crystal & case & functional & remark & result \\
\hline
low-density non-crystalline InGaZnO$_{4}$ (mass density 4.75 g/cm³) & O atom (bonded to 2 Ga and 1 Zn; 3.60 Å from the defect) at an O vacancy (charge +2; the missing O was bonded to 1 In and 3 Zn; nearest metals Zn at 2.0 Å, Zn at 2.5 Å, In at 2.5 Å, Zn at 2.9 Å and Zn at 3.2 Å) & DFT (r2SCAN) & such values missed their lab check; a learned potential made the glass & ¹⁷O quadrupole coupling C_Q (eQV_zz/h) 5.02 MHz; electric field gradient asymmetry parameter 0.74 \\
bare Si(001) slab with the (2×1) reconstruction & band of the bend of H bonded to Si and Sn (the higher in wavenumber of 2 such; one mode per cell) at the reacting site after the step SnH4(g) → SnH3* + H* (at neighbouring atoms of two dimers in one row (bare Si and bare Ge)), cell covering 2.4 square nanometres & r²SCAN+rVV10 & not checked against measurements; the product may have lower forms & out-of-plane IR intensity per cell 0.5 km/mol \\